DFT results

Task: estimate the PET-OMat-S (machine-learned potential) result for MgPb2SnTe2S2 [P2/m].
Answer: ΔH$_f$ -0.50 eV per atom

Task: estimate the r2SCAN+D3(BJ) result for OsHBr$_6$ [C2/m].
Answer: ΔH$_f$ -0.42 eV per atom

Q: What does HSE06 give for MoIr [P4/mmm]?
A: The ΔH$_f$ is -0.35 eV per atom.

Q: What does PET-OMat-S (machine-learned potential) give for IrCo7 [Fm-3m]?
A: The ΔH$_f$ is 0.03 eV per atom.

Task: estimate the LDA result for BaSrAuBi [F-43m].
Answer: ΔH$_f$ -0.88 eV per atom

Task: estimate the PBEsol result for MgZn3Se2Te2 [C2].
Answer: ΔH$_f$ -0.63 eV per atom

Q: What does r2SCAN give for In$_2$Zn$_2$CoPdTi$_2$ [P$\bar{4}$m2]?
A: The ΔH$_f$ is -0.25 eV per atom.

Q: What does HSE06 give for IrCoGe$_2$Si$_2$ [R$\bar{3}$m]?
A: The ΔH$_f$ is -0.23 eV per atom.

Q: What does r2SCAN give for Lu2Co2Al [Immm]?
A: The ΔH$_f$ is -0.34 eV per atom.

Task: estimate the r2SCAN+D3(BJ) result for K$_6$F$_4$BrCl [C2/m].
Answer: ΔH$_f$ -2.69 eV per atom

Q: What does r2SCAN give for AgNa$_2$F$_3$ [Immm]?
A: The ΔH$_f$ is -2.33 eV per atom.

Task: estimate the PBEsol result for AlFe$_2$Sc$_2$ [Immm].
Answer: ΔH$_f$ -0.28 eV per atom

Task: estimate the LDA result for FeCaSrBaO$_6$ [F$\bar{4}$3m] (remark: doubtful: it includes the strain energy of another functional's geometry).
Answer: ΔH$_f$ -2.45 eV per atom

Task: estimate the GAM result for TiAg$_4$Te$_4$ [I$\bar{4}$2m].
Answer: ΔH$_f$ -0.14 eV per atom

Q: What does PET-OMAD-S (machine-learned potential) give for CuBaAs [P$\bar{6}$m2]?
A: The ΔH$_f$ is -0.74 eV per atom.

Q: What does r2SCAN+rVV10 give for NiHfY [P4/nmm]?
A: The ΔH$_f$ is -0.32 eV per atom.